First-principles data

LAK with a full core hole on r²SCAN geometries run on a-GaZnO (Ga:Zn = 5:1), O atom (neighbours Ga at 1.89 Å (which has 4 O), Ga at 1.90 Å (4 O), Ga at 1.96 Å (4 O)), defect-free, melt-quenched sample 4, broadened by 1 eV, energy scale aligned to the experimental peak of ZnO (remark: not checked against measurements; a learned potential made the glass) finished: peak cross-section of the O K-edge absorption (1st of 2 peaks) = 1.39 Mb, peak cross-section of the O K-edge absorption (2nd of 2 peaks) = 0.66 Mb
r²SCAN with half a core hole run on a-InZnO (In:Zn = 5:1), O atom (neighbours Zn at 1.97 Å (which has 4 O), In at 2.12 Å (6 O), In at 2.21 Å (6 O), In at 2.29 Å (3 O); 3.16 Å from the defect) at an O vacancy (charge 0; the missing O was bonded to 3 In; nearest metals In at 1.6 Å, In at 1.9 Å, In at 2.1 Å, In at 3.6 Å and In at 3.6 Å), broadened by 1 eV, energy scale aligned to the experimental peak of ZnO (remark: not checked against measurements; a learned potential made the glass) finished: peak cross-section of the O K-edge absorption (the only peak) = 1.35 Mb